Compound; Space group; Case; Theory; Remark; ΔE_sub [eV]
Nb2WTiSi4; Pmm2; Mo substituting for W, 1 in 4; r2SCAN+SOC; doubtful: it includes the strain energy of another functional's geometry; -0.4
MgPb4S2Se3; Cm; indium-on-lead substitution (In_Pb) (site 4 of 4), 1 out of 12; DFT (PBEsol); -; 0.5
Ba5Ga5Sn; P-6m2; Al substituting for Sn, 1 in 4; DFT (PBEsol); -; 1.8
GaAl3Sb4; P3m1; Ge substituting for Ga, 1 in 4; HSE06 hybrid DFT; -; 1.3
4H-SiC; -; arsenic-on-carbon substitution (As_C) (site 2 of 2), 1 out of 36; MS1; doubtful: it includes the strain energy of another functional's geometry; 4.5
TaCr2; Fd-3m; magnesium-on-tantalum substitution (Mg_Ta), 1 out of 8; MACE-MPA-0 (machine-learned potential); -; 1.8
ScRhNiZn; F-43m; palladium-on-nickel substitution (Pd_Ni), 1 out of 8; r2SCAN+rVV10; -; -0.8
Ba2Ga3Si; Fmmm; In substituting for Si, 1 in 4; vdW-DF3-opt1; doubtful: it includes the strain energy of another functional's geometry; 0.4
Ti2Hf2MoC5; R-3m; Zr substituting for Hf, 1 in 8; PET-MAD-S 1.6 (machine-learned potential); -; 0.1
Pb3Sn3S4Se2; P-1; Ga substituting for Sn (next to 3 S and 3 Se), 1 in 9; DFT (PBEsol); -; 0.5
AgZnInSe3; Cm; mercury-on-indium substitution (Hg_In), 1 out of 6; DFT-LDA; doubtful: it includes the strain energy of another functional's geometry; 1.2
KAuCdSe2; P-1; Ba substituting for K, 1 in 6; PBEsol+D3(BJ); doubtful: it includes the strain energy of another functional's geometry; -0.9
Pb2SSe; Pm; tellurium-on-sulfur substitution (Te_S) (site 1 of 3), 1 out of 12; r2SCAN+rVV10; -; 0.6
GaAl7P3As5; Pm; zinc-on-aluminum substitution (Zn_Al) (site 6 of 7), 1 out of 14; DFT-LDA; doubtful: it includes the strain energy of another functional's geometry; 1.3
Cu3AsS4; P-43m; germanium-on-sulfur substitution (Ge_S), 1 out of 16; HSE06 hybrid DFT; -; 2.2
2H-AlN; -; iridium-on-aluminum substitution (Ir_Al), 1 out of 24; r2SCAN meta-GGA; -; 7.7